hybrid DFT (HSE06) run on quartz (silica) [P3₂21], As–vacancy defect pair (As_Si–V_Si), lowest formation energy configuration for each q (remark: depends on the cell's size; not checked against measurements) finished: V_rel (q = +1, EF = VBM) = -33.5 Å³, ΔV_rel (q = +1, EF = EC) = -16.7 Å³
DD-r²SCAN run on β-Si3N4 [P63/m], Hf on Si's site next to Hf on Si's site, in its lowest form at each charge (remark: not checked against measurements) finished: V_rel (q = -1, EF = VBM) = 25.1 Å³, ΔV_rel (q = -1, EF = EC) = 22.8 Å³
hybrid DFT (HSE06) run on wurtzite GaN [P63mc], Sn on Ga's site next to interstitial H, in its lowest form at each charge (remark: not checked against measurements) finished: Ω_rel at q = 0 = 9.4 Å³, slope of the defect formation energy versus biaxial strain in the (001) plane (tensile positive) for charge state 0 = -150 meV/%, strain derivative of the defect formation energy for uniaxial stress along [100] (tensile strain positive), charge state 0, minimum over defect orientations = -59 meV/%, highest slope of formation energy vs. tensile strain among defect orientations, uniaxial stress along [100], charge 0 = -47 meV/%
DFT (r2SCAN) run on α-alumina, Hf–Zr defect pair (Hf_Al–Zr_Al), lowest formation energy configuration for each q (remark: not checked against measurements) finished: V_rel (q = +1, EF = VBM) = 21.8 Å³, ΔV_rel (q = +1, EF = EC) = 29.8 Å³
hybrid DFT (HSE06) run on bixbyite In2O3 [Ia-3], N on O's site next to Sn on In's site, in its lowest form at each charge (remark: not checked against measurements) finished: Ω_rel at q = 0 = -0.3 Å³, min. slope of formation energy vs. (001) biaxial tensile strain across orientational variants of the defect, charge 0 = 1 meV/%, biaxial strain coefficient of the defect formation energy ((001) plane, tensile positive), highest value over all orientations, charge state 0 = 5 meV/%, strain derivative of the defect formation energy for uniaxial stress along [110] (tensile strain positive), charge state 0, minimum over defect orientations = -7 meV/%, highest slope of formation energy vs. tensile strain among defect orientations, uniaxial stress along [110], charge 0 = 7 meV/%
DFT (r2SCAN) run on zinc-blende gallium arsenide [F4̄3m], Bi-on-Ga substitution (Bi_Ga), lowest formation energy configuration for each q finished: Ω_rel at q = 0 = 24.1 Å³, slope of the defect formation energy versus biaxial strain in the (001) plane (tensile positive) for charge state 0 = -125 meV/%, strain derivative of the defect formation energy under uniaxial tension along [110], charge state 0 = -61 meV/%
DD-r²SCAN run on diamond cubic silicon [Fd3̄m], Sb–Se defect pair (Sb_Si–Se_Si), lowest formation energy configuration for each q finished: V_rel (q = +1, EF = VBM) = 16.1 Å³, ΔV_rel (q = +1, EF = EC) = 13.4 Å³, biaxial strain coefficient of the formation energy ((001) plane, tensile strain positive) in charge state +1, Fermi energy at the valence-band maximum = -126 meV/%, dE_f/dε for uniaxial stress ∥ [110] (ε > 0 in tension, q = +1, EF = E_VBM, min. over orientations) = -98 meV/%, formation energy change per unit tensile strain under [110] uniaxial stress, highest value over orientations, q = +1, EF at the valence band maximum = -21 meV/%
DD-r²SCAN run on hafnium silicate (HfSiO₄) [I4₁/amd], La–Ti defect pair (La_Hf–Ti_Hf), lowest formation energy configuration for each q (remark: not checked against measurements) finished: V_rel (q = +1, EF = VBM) = 12.5 Å³, ΔV_rel (q = +1, EF = EC) = 16.4 Å³
DFT (r2SCAN) run on HfZrO4 [Pc], Mg on Hf's site next to Sc on Hf's site, an ordered alloy, in its lowest form at each charge (remark: not checked against measurements) finished: V_rel (q = -1, EF = VBM) = 3.3 Å³, ΔV_rel (q = -1, EF = EC) = 1.2 Å³, biaxial strain coefficient of the formation energy ((001) plane, tensile strain positive) in charge state -1, Fermi energy at the valence-band maximum = 29 meV/%, first derivative of the defect formation energy with respect to tensile strain, [100] uniaxial stress, q = -1, Fermi level pinned at the top of the valence band = 77 meV/%
DFT (r2SCAN) run on 3C-gallium phosphide, Zn–vacancy defect pair (Zn_Ga–V_P), lowest formation energy configuration for each q (remark: not checked against measurements) finished: V_rel (q = +2, EF = VBM) = 17.0 Å³, ΔV_rel (q = +2, EF = EC) = 10.8 Å³, biaxial strain coefficient of the formation energy ((001) plane, tensile strain positive) in charge state +2, Fermi energy at the valence-band maximum = -107 meV/%, dE_f/dε for uniaxial stress ∥ [110] (ε > 0 in tension, q = +2, EF = E_VBM, min. over orientations) = -62 meV/%, formation energy change per unit tensile strain under [110] uniaxial stress, highest value over orientations, q = +2, EF at the valence band maximum = -43 meV/%
DFT (r2SCAN) run on 4H-silicon carbide [P6₃mc], complex formed by a vanadium-on-Si substitution and a Si-site vacancy, lowest formation energy configuration for each q (remark: the spin is unsure; not checked against measurements) finished: V_rel (q = -1, EF = VBM) = 4.6 Å³, ΔV_rel (q = -1, EF = EC) = 4.2 Å³, biaxial strain coefficient of the formation energy ((001) plane, tensile strain positive) in charge state -1, Fermi energy at the valence-band maximum = -92 meV/%, dE_f/dε for uniaxial stress ∥ [100] (ε > 0 in tension, q = -1, EF = E_VBM, min. over orientations) = -64 meV/%, formation energy change per unit tensile strain under [100] uniaxial stress, highest value over orientations, q = -1, EF at the valence band maximum = -24 meV/%
DFT (r2SCAN) run on Nb [Im-3m], Re on Nb's site (remark: the same calculation in PBEsol missed its lab check) finished: defect relaxation volume = -4.3 Å³, slope of the defect formation energy versus biaxial strain in the (110) plane (tensile positive) = 22 meV/%, slope of defect formation energy vs. axial tensile strain, uniaxial stress in the [100] direction = 14 meV/%